Calculated properties

Compound & Symmetry & Case & Theory & Remark & Result \\
\hline
Cu$_2$CrSiSe$_4$ & Pmn2$_1$ & - & MACE-MPA-0 (machine-learned potential) & - & volume per atom 22.2 Å^3/atom \\
Ta$_7$Ni$_6$ & R$\bar{3}$m & - & r2SCAN & - & volume per atom 14.3 Å^3/atom \\
In5Te6 & C2/m & -4.5% biaxial strain in the (010) plane & PBEsol & - & near-Fermi-level density of states (DOS, window half-width ≈ 0.4 eV) 0.283 states/eV per atom; elastic strain energy 28.59 meV per atom; average in-plane stress (tensile positive) -3.707 GPa \\
ZrScNi7 & Cm & - & PBEsol & - & enthalpy of formation -0.43 eV/atom \\
Y2Ga2Si2N & I4/mmm & - & PBEsol & - & near-Fermi-level density of states (DOS, window half-width ≈ 0.2 eV) 0.417 states/eV per atom \\
Cr$_2$Ru$_3$Rh$_3$Zn$_4$ & Pmmm & - & r2SCAN & - & calculated band gap 0.00 eV \\
Zr$_3$RuZn$_2$ & I4/mmm & I4/mmm-ordered, unlike-pair fraction 67% & PBEsol & - & longitudinal wave velocity of the polycrystalline aggregate 4.928 km s⁻¹; v$_t$ (polycrystal) 2.254 km s⁻¹; Debye temperature from elastic wave velocities 290.8 K \\
Ti3Mo & Immm & - & LDA & - & near-Fermi-level density of states (DOS, window half-width ≈ 0.2 eV) 1.339 states/eV per atom; ⟨v$_F$⟩ 2.688 10⁵ m/s \\
HfZr2PtAu2Al3 & Amm2 & -3% biaxial strain in the (001) plane & optB88-vdW & - & volume per atom 17.8 Å^3/atom \\
CdHg3MgSe5 & Imm2 & - & r2SCAN & - & lattice constant a 4.351 angstrom; unit-cell parameter b 4.351 angstrom; unit-cell parameter c 30.42 angstrom; density 6.538 g/cm3; mean nearest-neighbor separation 2.641 angstrom; shortest bond length from Cd to its first coordination sphere 2.657 angstrom \\
Pb3Sb2O8 & C2/m & -3% biaxial strain in the (001) plane & LDA & - & electron effective mass m* 0.39 m₀ \\
Hg$_3$ZnS$_3$Te & Pm & - & PBE0 & - & calculated minimum direct band gap 1.190 eV; median photon energy of the optical transitions 5.434 eV \\
C4H9NO4Se & Pc & at 4 GPa & r2SCAN+D3(BJ) & - & hole eff. mass (directional harmonic avg.) 1.391 m₀ \\
TlMgBiI6 & P312 & - & HSE06 & - & electron effective mass m* 1.15 m₀ \\
KTlZn2P2 & P-3m1 & - & PBEsol & - & bulk modulus B 45 GPa \\
MgZn$_2$SeTe$_2$ & P3m1 & - & PBEsol & - & volume per atom 27.6 Å^3/atom \\
C$_{12}$H$_{12}$N$_2$S$_2$ & P$\bar{1}$ & pressure: 3 GPa & r2SCAN+D3(BJ) & - & volume per atom 8.7 Å^3/atom \\
Sc$_3$Mn$_2$PtGe$_3$ & Amm2 & without spin polarization & r2SCAN+rVV10 & doubtful: it includes the strain energy of another functional's geometry & energy difference ΔE with respect to the ferromagnetically initialised state 972.4 meV per Mn atom \\
C$_7$H$_4$Cl$_2$O & P2$_1$ & under biaxial strain of -1.5% in the (001) plane & r2SCAN+D3(BJ) & - & electron effective mass m* 2.97 m₀ \\
Y3AgPd2Si2Ge & Amm2 & +1% uniaxial strain along [100] & r2SCAN & - & first-shell Ag bond distance (max.) 3.268 angstrom; mean lateral strain ε$_{lat}$ -0.416 % \\
FeCo2Pt5 & Cmmm & - & EAM (force field) & - & volume per atom 13.4 Å^3/atom \\
SrPd$_2$O$_6$ & P$\bar{3}$1m & - & r2SCAN & - & density 5.273 g/cm3; mean nearest-neighbor separation 2.022 angstrom; lattice constant a 5.175 angstrom; unit-cell parameter c 5.385 angstrom; mean Pd-site bond distance (CN = 6) 1.961 angstrom \\
Sb$_7$GaP$_2$As$_6$ & Pmm2 & - & r2SCAN & - & near-Fermi-level density of states (DOS, window half-width ≈ 0.4 eV) 0.363 states/eV per atom \\
Ca2ZrSnS6 & P21/c & - & r2SCAN & - & volume per atom 22.3 Å^3/atom \\